Simulation summary

Ba3Bi2MgO9 (P-3m1) was studied in r²SCAN, where its R at λ = 450 nm equals 14 %, its R at λ = 550 nm equals 15 %, its R at λ = 633 nm equals 16 % and its R at λ = 650 nm equals 16 %.
Within r²SCAN, O8 Pt1 Rb1 S2 (P-1) is found to have a S–O nearest-neighbor distance of 1.44 Å, a Pt–O nearest-neighbor distance of 1.96 Å and a Rb–O nearest-neighbor distance of 2.97 Å.
Within r²SCAN, B3 Mn1 Ti1 (Cmcm) is found to have a DOS at EF of 0.22 per eV per atom.
Hf1 Pt2 Zr2 (P4/mbm) was studied in r²SCAN, where its interband part of Im ε(ω) at a photon energy of 0.5 eV equals 81, its interband part of Im ε(ω) at a photon energy of 0.75 eV equals 57, its interband part of Im ε(ω) at a photon energy of 1 eV equals 44, its interband part of Im ε(ω) at a photon energy of 1.25 eV equals 41, its interband part of Im ε(ω) at a photon energy of 1.5 eV equals 31 and its interband part of Im ε(ω) at a photon energy of 2 eV equals 22.
Within r²SCAN+rVV10, PbZrO3 (R-3) is found to have a n(O 2p) per atom summed over filled states of 4.9 and a mean energy of the filled oxygen 2p states measured from the valence band edge of -2.53 eV.
C14H16N2O3S (Pc) was studied in r²SCAN+rVV10, where its formation energy equals -0.2 eV per atom.
Br8 K1 Rb4 Tl3 (R-3m) was studied in r²SCAN+rVV10, where its conduction-band density-of-states effective mass equals 0.53 m₀, its effective density of states in the conduction band at 300 K equals 9.7e+18 cm^-3, its energy offset of the second conduction band from the first equals 0.63 eV, its effective hole mass equals 4.2 m₀, its m*_DOS,h equals 12 m₀ and its Nv at 300 K equals 1.1e+21 cm^-3.
Cu7 Zn5 (Cm) was studied in r²SCAN, where its Fermi-level DOS projected onto Cu 3d orbitals (per eV per Cu atom) equals 0.082 and its Fermi-level DOS projected onto Zn 3d orbitals (per eV per Zn atom) equals 0.007.
Within r²SCAN, La1 Pt2 Rh1 (R-3m) is found to have a Drude plasma energy ħΩ_p of 2.88 eV, a r.m.s. Fermi speed of 3.01 ×10⁵ m/s, a resistivity–mean free path product (ρλ) of 19.7 ×10⁻¹⁶ Ω m², a smallest intraband plasma frequency of 2.67 eV, a highest plasma frequency ωp in any direction of 2.98 eV and a product of bulk resistivity and mean free path (ρ0λ) along the optimal axis of 19.1 ×10⁻¹⁶ Ω m².
MgCu2In2 (P-3m1) was studied in r²SCAN, where its shear modulus equals 46.0 GPa, its Young modulus equals 116 GPa, its negative ratio of transverse to axial strain equals 0.26, its theoretical density equals 6.94 g/cm³, its modulus of hydrostatic compression equals 78.0 GPa and its elastic anisotropy (universal index) equals 0.54.
Within HSE06, Dy1 Fe6 O34 P8 Rb7 (P-1) (remark: 4f moments left out) is found to have a largest absolute integrated magnetization in any Fe atomic sphere of 4.03 μ_B and a largest absolute integrated magnetization in any O atomic sphere of 0.10 μ_B.
Within r²SCAN, Mo1 Rh3 Zn2 (P4/mmm) is found to have a DOS at EF of 0.60 per eV per atom.